Calculated properties

- Sc2MgCSb (space group P4/mmm): r2SCAN bulk modulus B0 98 GPa
- Na₃MnIn₃Br₈ (space group R-3m): r2SCAN+U+rVV10 ΔE to next VB (same spin) 0.22 eV
- Ca₃Pt₇Si₂ (space group R-3m): r2SCAN electric field gradient (EFG) Vzz at silicon nuclei -3.16 ×10²¹ V/m², EFG asymmetry parameter η at the Si site 0.00
- LuSeBr (space group Pmmn): r2SCAN+rVV10 electric field gradient (EFG) Vzz at lutetium nuclei 3.39 ×10²¹ V/m², EFG asymmetry parameter η at the Lu site 0.76, magnitude of CQ(Lu) 286 MHz, highest pure quadrupole resonance frequency of lutetium 57.6 MHz, electric field gradient (EFG) Vzz at selenium nuclei 2.85 ×10²¹ V/m², EFG asymmetry parameter η at the Se site 0.16